Computed values

- HgSnSTe in C2/m: SG4 density of states within about 0.2 eV of the Fermi level 0.306 states/eV per atom
- YRh4P3 in P4/mmm: DFT-PBEsol density of states within about 0.2 eV of the Fermi level 0.433 states/eV per atom, shear modulus (Hill average) 90.58 GPa, Young's modulus (Hill average) 236.8 GPa, elastic constant C11 306.7 GPa, elastic constant C12 161.4 GPa, elastic constant C13 139.8 GPa